| compound | system | functional | remark | result |
|---|---|---|---|---|
| GaAs (F-43m) with Sb on 3.12% of the As sites (6.9×10²⁰ cm⁻³) | periodic array of neutral dopants, at the undoped r2SCAN lattice, no spin-orbit coupling | TASK on r2SCAN geometries | not checked against measurements | folding-corrected conduction band slope dE/dk relative to the undoped band's, at the energy one electron per dopant would fill up to 1; conduction-band spectral weight after unfolding, at the energy one electron per impurity atom would reach 97 %; projection of the conduction band onto Sb atoms at the Fermi energy for one electron per dopant atom 0.9 %; site-projected conduction-band weight (replaced atom, before doping, at the level reached with one electron per dopant) 1.2 % |
| AlAs (F-43m) with Si on 3.12% of the As sites (6.8×10²⁰ cm⁻³) | periodic array of neutral dopants, at the undoped r2SCAN lattice, no spin-orbit coupling | r2SCAN meta-GGA | not checked against measurements | Fermi-surface band velocity as a fraction of the undoped band's, corrected for folding by the dopant superlattice 1; fraction of spectral weight remaining in the unfolded band at the Fermi surface (FS) 70 %; relative Si weight in the band's Fermi-surface states 12 %; replaced-atom character of the undoped band at the Fermi surface 2.6 % |
| heavily doped InP (F-43m) with 1.56% substitution of In by Al ([Al] = 3.1×10²⁰ cm⁻³) | regular array of uncharged dopant atoms, r2SCAN+rVV10-optimized cell of the undoped host, spin-orbit effects omitted | LAK on r2SCAN geometries | not checked against measurements | folding-corrected conduction band slope dE/dk relative to the undoped band's, at the energy one electron per dopant would fill up to 0.99; conduction-band spectral weight after unfolding, at the energy one electron per impurity atom would reach 99 %; projection of the conduction band onto Al atoms at the Fermi energy for one electron per dopant atom 0.6 %; site-projected conduction-band weight (replaced atom, before doping, at the level reached with one electron per dopant) 0.9 % |
| Si3Ge:Sb (P-4m2, [Sb] = 1.9×10²⁰ cm⁻³, 1.56% of Ge sites) | ordered alloy phase, periodic dopants in the neutral charge state, undoped r2SCAN lattice vectors, spin-orbit effects omitted | LAK on r2SCAN geometries | not checked against measurements | Fermi-surface band velocity as a fraction of the undoped band's, corrected for folding by the dopant superlattice 1; fraction of spectral weight remaining in the unfolded band at the Fermi surface (FS) 97 %; relative Sb weight in the band's Fermi-surface states 2.3 %; replaced-atom character of the undoped band at the Fermi surface 0.6 % |
| HfS2 (P-3m1) with Re on 11.1% of the Hf sites (1.7×10²¹ cm⁻³) | bulk layered crystal, periodic array of neutral dopants, at the undoped r2SCAN+rVV10 lattice, no spin-orbit coupling | LAK on r2SCAN+rVV10 geometries | not checked against measurements | folding-corrected conduction band slope dE/dk relative to the undoped band's, at the energy one electron per dopant would fill up to 0.96; conduction-band spectral weight after unfolding, at the energy one electron per impurity atom would reach 79 %; projection of the conduction band onto Re atoms at the Fermi energy for one electron per dopant atom 19 %; site-projected conduction-band weight (replaced atom, before doping, at the level reached with one electron per dopant) 8.4 % |
| cubic SrTiO3 (Pm-3m) doped with Y on 6.25% of the Sr sites (1.0×10²¹ cm⁻³) | regularly spaced neutral dopants, constrained to the pristine r2SCAN cell, no SO coupling | r2SCAN meta-GGA | not checked against measurements; forms that distort the whole host were lower | Fermi-surface band velocity as a fraction of the undoped band's, corrected for folding by the dopant superlattice 0.98; fraction of spectral weight remaining in the unfolded band at the Fermi surface (FS) 99 %; relative Y weight in the band's Fermi-surface states 0.3 %; replaced-atom character of the undoped band at the Fermi surface 0.1 % |